DFT results

AgCr2Te4 (111) surface in Fd-3m, top layer Ag, then 3 Te | r²SCAN+rVV10 | work function 5.60 eV
Zn3GaAlSe6 in R3, v(Al) defect | DFT-HSE06 | transition level ε(2−/3−) measured from the VBM 1.56 eV | transition level ε(2−/3−) measured down from the CBM 1.02 eV
InSbSe in Cm | r²SCAN+rVV10 | basal spacing of the crystal 6.65 Å | shortest interlayer contact distance d_min 3.50 Å
Cu2SiSeS2 in Imm2, H(i) defect, under the most favorable growth conditions for the defect | r²SCAN with HSE06 band edges | E_f(q = +1, EF = E_VBM) 1.27 eV | E_f(q = -1, EF = E_VBM) 2.38 eV
In8SbAs7 (111) surface in F-43m, top layer 4 In, then SbAs3 and, on the other side, top layer 4 As, then In | r²SCAN+rVV10 | average surface energy 1.03 J m-2 | average of the principal surface stresses (mean of both faces, tension positive) 0.2 N/m
HfCo2Si2 (001) surface in I4/mmm, top layer half a plane of Hf, then Si | DFT-r2SCAN | surface relaxation Δz of the outer Hf atoms (relative to the slab center, outward positive) -0.51 Å
WNi6Ga in P4/mmm, (001) surface, ending in NiGa over 2 Ni | DFT-r2SCAN | work function 4.66 eV
MgCd2S3 (100) surface in Cmc2_1, top layer CdS, then MgS | DFT-r2SCAN | calculated electronic band gap of the surface 2.41 eV